First-principles data

The Se_As–Be_Ga pair in zinc-blende GaAs (charge 0, C3v symmetry) was studied in PBEsol at r2SCAN's lattice, where its mean bond length d_Be–As from the defect Be to its 3 nearest As atoms (64-atom host supercell, 1×1×1 k-mesh) equals 2.276 Å. Within DFT-HSE06, Ga on Si's site next to interstitial Cr in diamond cubic Si (Fd-3m) (charge 0, spin 5/2, about C3v symmetry, nucleus: Ga with 4 Si at 2.33 to 2.47 Å and 1 Cr at 2.51 Å, part of the defect, 2.51 Å from the atom with the most spin) (remark: the isotropic part lacks core polarization) is found to have a smallest-magnitude principal value of the ⁶⁹Ga hyperfine tensor of -17.6 MHz, a ⁶⁹Ga principal hyperfine coupling constant (second largest in magnitude) of -17.6 MHz and a gallium-69 hyperfine parameter along the principal axis of strongest coupling of -21.5 MHz. the aqueous conversion of [WOCl(OH)4]²⁻ (octahedral, doublet) to [WO2Cl(OH)2]²⁻ (trigonal bipyramidal, doublet) (balanced by liquid water) was studied in ωB97M-V/SMD//B3LYP-D4 with no outer waters (remark: not checked against measurements), where its standard Gibbs energy change at 25 °C equals 15.9 kJ/mol. Co (No. 194) (in shear on (10-10) along [0001], other stresses relaxed) was studied in DFT-PBEsol, where its strain energy at 10.9% shear strain equals 37.8 meV per atom, its strain energy at 11.4% shear strain equals 40.0 meV per atom, its strain energy at 12.2% shear strain equals 44.2 meV per atom and its strain energy at 14% shear strain equals 50.3 meV per atom. Within harmonic transition-state theory on rev-vdW-DF2, the reaction CH2C* → CH2* + C* on Al-terminated D023-ZrAl3(110) (remark: this method missed its lab check on barriers) is found to have a log10 kf(200 °C) in s⁻¹ of -3.5, a log10 kf(300 °C) in s⁻¹ of -0.6, a log10 kf(400 °C) in s⁻¹ of 1.5 and a base-10 logarithm of the per-site reverse rate constant in s⁻¹ at 300 °C and unit coverages of 0.0. The Mg_Ga–Li_Ga pair in wurtzite GaN (net spin 1 μB at charge -2 and 0 μB at charge -3) was studied in HISS (remark: the pair isn't bound at some charges; from an extrapolated curve; such barriers missed their lab check, and real ones can be far lower), where its classical activation energy for hole capture at charge -3, from the CC diagram equals 1.33 eV. TiO2 (I41/amd) (anatase structure, in shear on (001) along [010], other stresses relaxed) was studied in DFT-PBEsol (remark: not checked against measurements; in r2SCAN an instability sets in before the peak), where its critical engineering shear strain at the stress peak equals 25.5 %. the first transition state for Y–O bond cleavage in Y(OH)2(H2O)-OY(OH)2(H2O) (Y2O3 cluster model) by H3PO4 in water (3 further explicit waters, etchant at 1 mol/L, a path on which the metal first binds the new group; at this point: Y-O forms) was studied in ωB97M-V/SMD//B3LYP-D4, where its WBI of the Y–O bond to the leaving group equals 0.49, its charge of the central Y in Knizia's intrinsic atomic orbital scheme equals 1.50 e, its IAO partial charge of the leaving oxygen atom equals -0.82 e and its bond order (Wiberg) of the nascent Y–O bond equals 0.07. Within RPBE//rev-vdW-DF2, SiH3 adsorbed on Si-terminated MnP-type RhSi(011) (axes b < a < c) precovered with 8.8 Cl per nm² (1.58 nm² cell) (remark: the same calculation in rev-vdW-DF2 missed its lab check on clean surfaces; an adsorbed state may be short-lived) is found to have an adsorption energy difference from the bare surface (positive if weaker) of 0.70 eV. the product complex of the gas-phase protolysis Co(EtCp)2 + CH3OH → Co(CH3O)(EtCp) + EtCpH (doublet; EtCpH: 1-ethylcyclopentadiene) was studied in ωB97X-D3(BJ), where its d(H–C) for the bond formed by the reaction equals 1.10 Å and its bond order (Mayer) of the H–C bond formed on going from reactants to products equals 0.91. Within DFT-HSE06, C on O's site next to Si on Zr's site in monoclinic ZrO2 (P21/c) (charge +1, spin 1/2, on the O site with 4 Zr at a mean 2.21 Å, about C1 symmetry, nucleus: Zr with 7 O at 2.02 to 2.31 Å, 3.21 Å from the atom with the most spin) (remark: this charge is never the stable one; the isotropic part lacks core polarization) is found to have an axial hyperfine parameter b of ⁹¹Zr (defined by A∥ = a + 2b) of -1.30 MHz. Within B2GP-PLYP-D3(BJ)//ωB97X-D3(BJ), the gas-phase dissociative ionization e⁻ + LaCl2(OtBu) → LaCl2 + OtBu⁺ (rearranged) + 2 e⁻ (remark: not checked against measurements) is found to have a thermodynamic energy threshold E_thr at 0 K of 10.93 eV. Within HSE06 on r2SCAN geometries, AlSb (No. 216) (in tension along [111], other stresses relaxed) (remark: on a coarse k-mesh that may miss the band edges) is found to have a band-gap energy at the highest point of the r2SCAN stress–strain curve of 0.31 eV. a single Cl adatom on the Al(110) surface was studied in transition-state theory on PBEsol with r2SCAN+rVV10's prefactor (remark: the same calculation in r2SCAN+rVV10 missed its lab check on barriers), where its Γ_hop per path in the easiest direction at 25 °C equals 6e+10 s⁻¹. Within PBE0-D3(BJ)//ωB97X-D3(BJ), the gas-phase oxidative addition of H2O to the iridium complex Ir(hfac)(CO)2, yielding IrH(hfac)(OH)(CO)2 (hfac: hexafluoroacetylacetonate) (remark: the same calculation in ωB97M-V missed its lab check on transition metals' reaction enthalpies) is found to have a ΔrH(298 K) of 41.1 kJ/mol. Within DFT-r2SCAN, a Ga atom (bonded to 5 O; 2.44 Å from the defect) at an O vacancy (charge +2; the missing O was bonded to 1 In and 2 Ga; nearest metals In at 2.4 Å, Ga at 2.4 Å, Zn at 2.7 Å, Zn at 2.8 Å and Zn at 3.0 Å) in amorphous In-Ga-Zn oxide (In:Ga:Zn = 1:2:1) (remark: such values missed their lab check; a learned potential made the glass) is found to have a ⁷¹Ga QCC (C_Q) of -37.3 MHz and an EFG asymmetry parameter η of 0.39.